{"formula": "gas-phase reaction ZnEtCl → ZnHCl + C2H4", "xc": "r²SCAN-D4//PBE0-D3(BJ)", "remark": "not checked against measurements", "activation enthalpy at 298 K (one step) [kJ/mol]": 204.0}
{"formula": "gas-phase reaction HfCpEt3 → HfCpHEt2 + C2H4", "xc": "ωB97M(2)//ωB97M-V", "remark": "not checked against measurements; the saddle lies below the separated products", "activation enthalpy at 298 K (one step) [kJ/mol]": 105.9}
{"formula": "gas-phase reaction NiCl2 + NH3 → NiCl(NH2) + HCl", "xc": "r²SCAN-D4//PBE0-D3(BJ)", "remark": "not checked against measurements; the saddle lies below the separated products; the barrier from the reactants' complex may be much higher", "activation enthalpy at 298 K (one step, from separated reactants) [kJ/mol]": 66.1}
{"formula": "gas-phase reaction Ti(NEtMe)4 + NH3 → Ti(NH2)(NEtMe)3 + HNEtMe", "xc": "ωB97M(2)//PBE0-D3(BJ)", "remark": "not checked against measurements; the barrier from the reactants' complex may be much higher", "activation enthalpy at 298 K (one step, from separated reactants) [kJ/mol]": 48.7}